Calculated properties

At the HSE06 hybrid DFT level, the Si–vacancy complex (SiC–VC) in 4H-carborundum (4H polytype, charge +1, spin 1/2, on the quasi-cubic site of C and the quasi-cubic site of C, about C1 symmetry, nucleus: Si with 3 C at 1.85 to 1.89 Å, 3.2 Å from the atom with the most spin) (remark: the isotropic part lacks core polarization) shows a weakest principal silicon-29 hyperfine coupling of -66.3 MHz, an intermediate-magnitude principal value of the ²⁹Si hyperfine tensor of -68.6 MHz and a ²⁹Si HF tensor principal value Aii (largest in magnitude) of -123 MHz.

According to HSE06 hybrid DFT, the Ge–N complex (GeSi–NSi) in diamond cubic elemental silicon (charge 0, spin 1/2, about C3v symmetry, nucleus: Si with 4 Si at 2.35 Å, 3.77 Å from the atom with the most spin, mean of 3 alike) (remark: sensitive to the k-mesh; the isotropic part lacks core polarization) has a weakest principal silicon-29 hyperfine coupling of -25.8 MHz, an intermediate-magnitude principal value of the ²⁹Si hyperfine tensor of -27.2 MHz and a ²⁹Si HF tensor principal value Aii (largest in magnitude) of -37.8 MHz.

At the HSE06 hybrid DFT level, Ti on Si's site next to a vacancy of N in beta-Si3N4 (P63/m) (charge 0, spin 1/2, on the N site with 3 Si at a mean 1.73 Å, about Cs symmetry, nucleus: Si with 3 N at 1.73 to 1.77 Å, 2.66 Å from the atom with the most spin) (remark: the isotropic part lacks core polarization) shows a weakest principal silicon-29 hyperfine coupling of -103 MHz, an intermediate-magnitude principal value of the ²⁹Si hyperfine tensor of -105 MHz and a ²⁹Si HF tensor principal value Aii (largest in magnitude) of -138 MHz.

At the HSE06 hybrid DFT level, Al on Si's site next to a vacancy of O in alpha-quartz SiO2 (P3221) (charge 0, spin 1/2, about C1 symmetry, nucleus: Si with 3 O at 1.60 to 1.61 Å, with the most spin) (remark: this charge is never the stable one; the isotropic part lacks core polarization) shows a weakest principal silicon-29 hyperfine coupling of -666 MHz, an intermediate-magnitude principal value of the ²⁹Si hyperfine tensor of -667 MHz and a ²⁹Si HF tensor principal value Aii (largest in magnitude) of -802 MHz.